{"formula": "underdense amorphous InGaZnO4 of density 5.53 g/cm³", "case": "Ga atom (bonded to 4 O; 3.15 Å from the defect) at an O vacancy holding two H (charge +2; as one H on metal and a hydroxyl; the missing O was bonded to 2 In, 1 Ga and 1 Zn; nearest metals Ga at 1.7 Å, Zn at 2.0 Å, In at 2.6 Å, In at 2.9 Å and Ga at 3.1 Å)", "xc": "LAK on r2SCAN geometries", "remark": "such values missed their lab check; a learned potential made the glass", "quadrupole coupling C_Q of ⁷¹Ga [MHz]": -25.2}